Computed values

Compound & Case & Functional & Remark & Result \\
\hline
otherwise H-terminated Si(110) & reaction Ge2H6(g) → Ge2H5* + H* (dissociative adsorption) at two bonded surface atoms (bare Si and bare Si), 1.25 nm² cell & HSE06-D3(BJ)//r2SCAN+rVV10 & r2SCAN+rVV10 missed its lab check on barriers; other bonds change too; the product isn't quite the equation's & energy barrier of the reverse step 1.24 eV \\
low-cristobalite SiO₂(101) carrying 4.9 single silanol (≡Si–OH) sites per nm² & etch step (*O)2SnF2 + HF(g) + H2O(g) → (*O)SnF3···*OH + H2O(g) (HF adding across the Sn-O back bond, with H2O as the proton's relay; once the site has reacted with 1 HF; Sn in place of the reacting Si atom; the site also has a dative bond to *OH), 1.63 nm² cell & rev-vdW-DF2//r2SCAN+rVV10 & r2SCAN+rVV10 missed its lab check on barriers; a barrierless path may exist; a higher saddle may lie on the way; the product is barely a minimum; the saddle covers only a later part of the step; the saddle covers only part of the step & reverse barrier from the adsorbed products 0.01 eV \\